indium monoselenide (InSe) (space group P63/mmc, no. 194) | DFT-PBEsol | density of states within about 0.2 eV of the Fermi level 0.341 states/eV per atom
NbTaN2 (space group P-6m2, no. 187), +1.5% (0001) biaxial strain | DFT-r2SCAN | density of states within about 0.2 eV of the Fermi level 0.179 states/eV per atom | mean Fermi velocity 4.836 10⁵ m/s
VSi (space group Amm2, no. 38), uniaxial strain ∥ [001]: -1% | DFT-r2SCAN | density of states within about 0.2 eV of the Fermi level 0.508 states/eV per atom | mean Fermi velocity 4.676 10⁵ m/s
InBSH4 (space group F-43m, no. 216), lattice parameters set to InBSF4 values | DFT-PBEsol | density of states within about 0.2 eV of the Fermi level 0.225 states/eV per atom